Calculated properties

When the (100) VCoAg surface (space group Imm2) (6.0-Å-thick slab) is calculated with DFT-PBEsol (remark: doubtful), the E_vac − E_F is 4.32 eV. We ran DFT (LDA) on the (100) surface of NaAlSi (space group P4/nmm) (8.1 Å film) and found that its avg. NN distance r_NN is 2.656 Å, its film thickness measured between the outermost atomic centers is 6.076 Å and its minimum interatomic distance is 2.416 Å. When SiO2 (amorphous) is measured, the mean surface energy is 0.259 J/m² (296 K, surface enthalpy, dried precipitated silica gel, heat of solution calorimetry). When the (110) surface plane of orthorhombic tridymite (SiO2) (space group C222_1) (13.2-Å-thick slab) is calculated with revPBE (remark: doubtful: it includes the strain energy of another functional's geometry), the surface energy γ is 1.64 J/m². When the (11-20) wurtzite InSb surface (space group P6_3mc) (4.6-Å-thick slab) is calculated with DFT-PBE, the surface energy γ is 0.27 J/m². When a V_P^× center (site 3 of 3) in Ga5P3AsSb (space group Cm) (vs. pure elements, 30 atoms/cell) is calculated with DFT (LDA) (remark: doubtful: it includes the strain energy of another functional's geometry), the E_form is 3.24 eV. We ran DFT-r2SCAN on Mn3Pd3SiGe2 (space group P-62m) and found that its atomic volume is 15.0 Å3/atom. When TaNb2P3 (space group P-6m2) is calculated with DFT-PBEsol, the DOS within ~0.4 eV of E_F is 0.273 states/eV per atom. We ran DFT-PBE on a V_Al^× center (site 2 of 3) in Al3PAs2 (space group Cc) (vs. pure elements, 36 atoms/cell) (remark: doubtful: it includes the strain energy of another functional's geometry) and found that its E_form is 4.14 eV. We ran DFT-PBEsol on a (010) thin film of ordered In0.5Ga0.5N (approximately 12 Å thick, indexed in the ordered unit cell, with Y on the outermost In sites) and found that its E_vac − E_CBM is 2.33 eV. In experiments on CsI (Pm-3m), the ionisation energy is 6.4 eV (photoemission threshold). When the (110) CsCl-type CsI surface (space group Pm-3m) (6.6-Å-thick slab) is calculated with HSE06@PBE, the ionization energy is 5.68 eV. We ran DFT-PBEsol on the (100) LaSi2TaO8 surface (space group I-4m2) (6.9-Å-thick slab) and found that its computed E_gap is 3.19 eV. We ran DFT-PBE on a (001) film of Ti2Ag (about 12 Å thick) and found that its computed E_gap is 0.00 eV. When the (0001) surface of Sc2O3 (space group R-3c) (4.8 Å film) is calculated with DFT-PBE, the ionization energy is 3.94 eV. When the (110) thortveitite-type In2Si2O7 surface (5.2-Å-thick slab) is calculated with DFT-PBE, the E_vac − E_CBM is 5.23 eV. When a two-dimensional crystal of ordered W0.5Mo0.5Se2 (space group Pmma) (layer number N = 1) is calculated with GLLB-SC, the harmonic average of the effective mass of holes over crystal directions is 0.538 mₑ. When a V_Hf^× center (site 1 of 2) in ordered Hf0.75Zr0.25O2 (space group Amm2) (vs. pure elements, 24 atoms/cell) is calculated with DFT-PBEsol, the E_form is 16.85 eV. When the (10-10) hexagonal-diamond Ge surface (space group P6_3/mmc) (3.5 Å slab, dangling bonds saturated with H) is calculated with DFT-PBEsol, the E_vac − E_CBM is 3.37 eV. We ran DFT-PBE on a neutral Cd vacancy in Mg5Cd (space group C2/m) (36-atom cell, Mg-rich) and found that its E_form is 0.83 eV. We ran TPSS on a Co_Fe center in ε-FeSi (space group P2_13) (Co doping level: 25%) (remark: doubtful) and found that its net spin magnetization integrated over the cell is 2.994 μ_B. When PtPdTe2Se2 (space group Pm) is calculated with DFT-r2SCAN, the lattice parameter along the a axis is 5.178 Å, the b-axis lattice constant is 3.916 Å and the unit-cell edge length c is 6.800 Å. When the (10-10) GaSe surface (space group P6_3/mmc) (16.3-Å-thick slab) is calculated with PET-MAD-S 1.6 (machine-learned potential), the surface energy γ is 0.27 J/m². We ran PBE+D3(BJ) on the (0001) ilmenite MgSnO3 surface (14.1-Å-thick slab) and found that its E_vac − E_CBM is 3.16 eV. We ran DFT-r2SCAN on LuThAl6 (space group P-6m2) and found that its formation energy from the elements is -0.42 eV atom⁻¹. We ran WC on H substituting for O (next to 2 Fe) in Ba2FeTaO6 (space group P4/mmm) (16.7% H) and found that its DOS within ~0.4 eV of E_F is 0.286 states/eV per atom and its electron spin polarization in an energy window around E_F is -68.85 %. We ran PBE+rVV10L on a two-dimensional crystal of TaAsBr (space group R3m) (4-layer-thick film) and found that its computed E_gap is 0.00 eV. When the (100) LaAlO3 surface (space group I4/mcm) (8.1-Å-thick slab) is calculated with DFT-PBE, the avg. NN distance r_NN is 1.979 Å, the film thickness measured between the outermost atomic centers is 7.405 Å and the minimum interatomic distance is 1.830 Å. When a sheet of In2Sb2Se3Te3 (space group Cm) (2 layers) is calculated with DFT (LDA) (remark: doubtful), the DOS within ~0.2 eV of E_F is 0.063 states/eV per atom. We ran WC on IrPtSi2 (space group Pmn2_1) (remark: doubtful: it includes the strain energy of another functional's geometry) and found that its formation energy from the elements is -0.77 eV atom⁻¹. When a Mo_Ti^× center in TiMoS2Se2 (space group P3m1) (vs. pure elements, 24 atoms/cell) is calculated with r2SCAN+rVV10, the E_form is 1.93 eV. When Ga substituting for Si in Ti2SiGe (space group Pmmm) (25% Ga) is calculated with LDA (VWN), the DOS within ~0.4 eV of E_F is 0.623 states/eV per atom. When the (010) CdTaVO6 surface (space group Cm) (7.4-Å-thick slab) is calculated with DFT-PBE, the ionization energy is 6.82 eV. When the (0001) surface of corundum-type In2O3 (space group R-3c) (7.4 Å film) is calculated with DFT-PBE, the surface energy γ is 0.98 J/m².